r2SCAN+rVV10 gives Li3CdZn2Sb3 (space group Imm2) a ΔH$_f$ of -0.43 eV/atom. DFT-r2SCAN predicts that V$_2$O$_4$·H$_2$O (space group Fmm2) (bands: r2scan) has a W (frontier d band) of 1.59 eV, a largest hopping integral in the frontier d bands of 0.164 eV, an electronic dimensionality from the connectivity of the dominant hopping integrals of 2 and a spread in frontier d-orbital energies ε$_d$ of 0.00 eV. DFT-HSE06 predicts that LuOF (space group R-3m) has a theoretical direct gap E$_g$^dir of 6.58 eV. r2SCAN+U gives TmNiO3 (space group P21/c) (remark: 4f moments left out) a net spin moment of 0.20 μB/atom. r2SCAN+rVV10 gives Li3FeSe2I2 (space group P-4m2) a maximum local magnetic moment of 3.55 μ_B, a saturation magnetization of 0.00 T and an energy by which FM order is favored over the best competing order of -389 meV per magnetic atom. DFT-r2SCAN gives ThIr3Si2 (space group Imma) a maximum local magnetic moment of 0.12 μ_B, a saturation magnetization of 0.03 T, a magnitude of the spin polarization at the Fermi level of 26 % and an energy by which FM order is favored over the best competing order of 11 meV per magnetic atom. r2SCAN+rVV10 predicts that CsKCd2Cl6 (space group Fm-3m) has a ΔH$_f$ of -1.81 eV/atom. r2SCAN+U gives Ca3MoO5 (space group P1) a D$_{calc}$ of 3.90 g/cm^3. HSE06+D3 predicts that CsWOF$_5$ (space group P1) has a volume of 18.1 Å^3/atom. r2SCAN+D4 predicts that SbAsF6 (space group R3m) has a ΔH$_f$ of -2.37 eV/atom. DFT-r2SCAN gives CuZn$_2$Al (space group R$\bar{3}$m) a D$_{calc}$ of 6.62 g/cm^3, an E$_{coh}$ of 2.61 eV/atom and an electronic density of states at the Fermi level N(E$_F$) of 0.294 per eV per atom. DFT-r2SCAN predicts that LiTaSe$_2$ (space group R3m) has a volume of 18.1 Å^3/atom. TASK gives CaB$_2$O$_4$ (calcium metaborate) (space group C2/c) a theoretical E$_g$^dir − E$_g$ (TASK) of 0.15 eV. DFT-r2SCAN gives YNi$_2$Si$_2$ (space group I4/mmm) a bulk elastic modulus of 146 GPa. r2SCAN+U predicts that Cs2Co2O5 (space group Cmc21) has a D$_{calc}$ of 4.37 g/cm^3 and a decomposition energy (negative if stable) of 87 meV per atom. DFT-PBE gives Rb$_3$TlSn$_4$ (space group Ama2) a D$_{calc}$ of 4.31 g/cm^3 and an E$_{coh}$ of 2.36 eV/atom.